DFT results

Formula, Space group, System, Method, Remark, N(E) within ~0.2 eV of EF [states/eV per atom]
Pd3Cu, Pm-3m, "(111) surface, 11.0 Å film", HSE06, -, 0.666
CuPdSr₃, -, "(010)-oriented slab, thickness: approx. 8 Å, indexing: ordered cell, substitution: Ba for outermost Sr", r²SCAN, -, 0.735
Al₈CuRh₂(010) surface, No. 12, slab thickness = 6.8 Å, r²SCAN+SOC, -, 0.450
BaCu₂Si, No. 194, -, HSE12s, -, 0.321
CuPdScSn(110) surface, No. 216, slab thickness = 9.1 Å, vdW-DF-cx, -, 0.506
GaPdRhZn(110) surface, No. 99, slab thickness = 6.4 Å, HSE12, -, 0.228
AgCu₃, -, "(110)-oriented slab, approx. thickness: 8 Å, orientation: {100} (parent cubic basis), substitution: Pt for outermost Ag", PBEsol, doubtful, 0.295
TiMoSn, I4/mmm, "(110) surface, 6.7 Å film", r²SCAN+D3(BJ), -, 0.989